Computed values

trigonal Cs₂LiAlCl₆ in P-3m1, #164
functional: DFT (PBEsol)
atomic volume: 26 A^3/atom

rhombohedral ordered FeAl₀.₅Ga₁.₅O₄ in R-3m, #166
functional: DFT (PBEsol)
remark: not the ground state
wavenumber of the lowest-lying optical phonon at the Brillouin zone centre (negative if imaginary): 125.4 cm^-1

tetragonal ScCuOS in P4/nmm, #129
functional: DD-RSH-CAM
computed E_g: 3.0 eV

rhombohedral ordered Sr₀.₅Ca₀.₅BiO₃ in R3, #146
functional: SevenNet-l3i5+D3(BJ) (machine-learned potential)
atomic volume: 15 A^3/atom

trigonal Os₃As₂ in P-3m1, #164
functional: optB88-vdW
wavenumber of the lowest-lying optical phonon at the Brillouin zone centre (negative if imaginary): 79.35 cm^-1

trigonal tellurium (Te) in P3₁21, #152, uniaxial strain ∥ [0001]: -1%
functional: WC
computed lowest direct bandgap: 0.599 eV
measured: unstrained Te (hexagonal, P3121): band gap 0.33 eV

orthorhombic Mo₂Pd₅Ir in Amm2, #38
functional: DFT (PBEsol)
atomic volume: 15 A^3/atom

tetragonal CaAg₂SnSe₄ in I-4, #82
functional: PET-OMat-S (machine-learned potential)
elastic tensor component C44: 11.41 GPa
Hill-averaged Poisson ratio: 0.392
longitudinal wave velocity of the polycrystalline aggregate: 3.268 km/s
shear sound speed (polycrystalline): 1.378 km/s
θ_D from elastic constants: 148.7 K